Computed values

Within scalar-relativistic r2SCAN, an isolated pair of neutral Na and Xe atoms (lowest electronic state found, the interaction energy over the bare nuclei's repulsion) (remark: not checked against measurements) is found to have a screening function (2 Å apart) of 0.000975, a screening function (2.2 Å apart) of 0.000562, a screening function (2.4 Å apart) of 0.000324, a screening function (2.6 Å apart) of 0.000191, a screening function (2.8 Å apart) of 0.000115 and a screening function (3 Å apart) of 7.2e-05.

Within r2SCAN+rVV10, the band of the bend of OH bonded to two Hf (mixed with the wag of OH2 bonded to Hf; bend of OH bonded to Hf; the lower in wavenumber of 2 such; 5 modes per cell) on HfO2(-111) (monoclinic, hydroxylated, terminal OH 2.3/nm², bridging OH 2.3/nm², H2O 2.3/nm²) (1.3 nm² per periodic cell) (remark: not checked against measurements) is found to have an infrared intensity (per cell, field normal to the surface) of 320 km/mol.

Within PBEsol ΔSCF on HSE06 geometries, an O atom (bonded to 2 Si at 1.62 to 1.64 Å with an angle of 118°; 2.7 Å from the defect's centre; 4.8 Å into the amorphous SiO2 from the interface) at an O vacancy (charge 0; 3.1 Å into the amorphous SiO2 from the interface) in a stack of SiO2 film on the Si(001) substrate (remark: atoms' shifts narrowly missed their lab check; one small model of the interface) is found to have a core-level O 1s binding-energy shift (relative to the mean line inside the amorphous SiO2 without the defect) of -0.48 eV, an initial-state part of the O 1s shift (relative to the mean line inside the amorphous SiO2 without the defect) of -0.18 eV and a final-state (screening) part of the O 1s shift (relative to the mean line inside the amorphous SiO2 without the defect) of -0.30 eV.

Within rev-vdW-DF2, the reaction Ru(C2H5)Cp(CO)2* + H* → RuCp(CO)2* + C2H6* on Ru(10-15) (remark: this method missed its lab check; a much lower path may exist) is found to have an activation barrier from the separately adsorbed reactants of 2.14 eV.